Compound  Symmetry  System  Theory  Electron affinity (EA) [eV]  experimental value
bismuth telluride  R-3m, No. 166  sheet, 3 monolayers  PBE+D3  4.46  Bi2Te3 (R-3m): electron affinity 5.2 eV